DFT results

DFT-r2SCAN predicts that a Zn atom (bonded to 4 O; 3.44 Å from the defect) at an O vacancy holding one H (charge +1; as H on metal; the missing O was bonded to 2 In and 1 Ga; nearest metals Ga at 1.9 Å, In at 2.4 Å, In at 2.9 Å, Zn at 3.3 Å and Zn at 4.0 Å) in InGaZnO4 in a low-density amorphous state at 4.75 g/cm³ (remark: not checked against measurements; a learned potential made the glass; without the cell's charged background, about 0.2 eV higher per unit of positive charge; with the core hole its sign may differ) has an initial-state zinc 1s core-electron binding energy minus its mean value in the film without defects of -0.15 eV and an initial-state ΔBE(Zn 1s) vs. the same atom without the defect of 0.58 eV.